Calculated properties

According to HSE06 on r2SCAN+rVV10 geometries, an isolated TiO2(112) slab of 6 cation layers cleaved from bulk anatase (I41/amd) (in-plane lattice relaxed, with areas as cut, bare) (remark: not checked against measurements; these methods wrongly put other TiO2 phases below rutile) has a total energy referenced to the bulk rutile structure (space group P42/mnm) of 171.0 meV per cation and a bulk energy of the corresponding polymorph with respect to rutile (P42/mnm) of -91.7 meV per cation.